Simulation summary

[r²SCAN] Mg6HfS8 (Fm-3m): band center of the strongest IR absorption = 226 cm^-1, IIR of the strongest band = 6916 km/mol, sum of infrared (IR) band intensities = 8258 km/mol, highest infrared-active longitudinal optical mode frequency = 384 cm^-1
[r2SCAN and HSE06] GdMoO4Br (P-1): band center of the strongest IR absorption = 749 cm^-1, IIR of the strongest band = 1501 km/mol, sum of infrared (IR) band intensities = 5714 km/mol, highest infrared-active longitudinal optical mode frequency = 980 cm^-1
[r2SCAN+U and PBEsol+U] Sr2YCu2MnO7 (Ima2): band center of the strongest IR absorption = 340 cm^-1, IIR of the strongest band = 1012 km/mol, sum of infrared (IR) band intensities = 8932 km/mol, highest infrared-active longitudinal optical mode frequency = 700 cm^-1
[r2SCAN+rVV10 and r2SCAN] 3R-MoSe2: band center of the strongest IR absorption = 287 cm^-1, IIR of the strongest band = 83.2 km/mol, sum of infrared (IR) band intensities = 93.6 km/mol, highest infrared-active longitudinal optical mode frequency = 354 cm^-1
[r²SCAN] spinel MgSc2Se4 (Fd-3m): band center of the strongest IR absorption = 187 cm^-1, IIR of the strongest band = 2157 km/mol, sum of infrared (IR) band intensities = 3427 km/mol, highest infrared-active longitudinal optical mode frequency = 320 cm^-1
[r2SCAN+rVV10 and r2SCAN] K4BeAs2 (R-3m): band center of the strongest IR absorption = 796 cm^-1, IIR of the strongest band = 506 km/mol, sum of infrared (IR) band intensities = 1132 km/mol, highest infrared-active longitudinal optical mode frequency = 810 cm^-1
[r²SCAN] Sb2O3 (Pccn): band center of the strongest IR absorption = 389 cm^-1, IIR of the strongest band = 1496 km/mol, sum of infrared (IR) band intensities = 4690 km/mol, highest infrared-active longitudinal optical mode frequency = 714 cm^-1
[r²SCAN] Sb2O5 (C2/c): band center of the strongest IR absorption = 774 cm^-1, IIR of the strongest band = 888 km/mol, sum of infrared (IR) band intensities = 5711 km/mol, highest infrared-active longitudinal optical mode frequency = 907 cm^-1
[r²SCAN] SrCuSF (P4/nmm): band center of the strongest IR absorption = 155 cm^-1, IIR of the strongest band = 385 km/mol, sum of infrared (IR) band intensities = 1067 km/mol, highest infrared-active longitudinal optical mode frequency = 400 cm^-1
[r²SCAN] Pb3ZrTi2O9 (Pmm2): band center of the strongest IR absorption = 178 cm^-1, IIR of the strongest band = 4007 km/mol, sum of infrared (IR) band intensities = 21438 km/mol, highest infrared-active longitudinal optical mode frequency = 822 cm^-1
[r²SCAN] HfTiO4 (I41/a): band center of the strongest IR absorption = 588 cm^-1, IIR of the strongest band = 3397 km/mol, sum of infrared (IR) band intensities = 7926 km/mol, highest infrared-active longitudinal optical mode frequency = 837 cm^-1
[r²SCAN] Ca4TbO(BO3)3 (Cm): band center of the strongest IR absorption = 1257 cm^-1, IIR of the strongest band = 3163 km/mol, sum of infrared (IR) band intensities = 13321 km/mol, highest infrared-active longitudinal optical mode frequency = 1363 cm^-1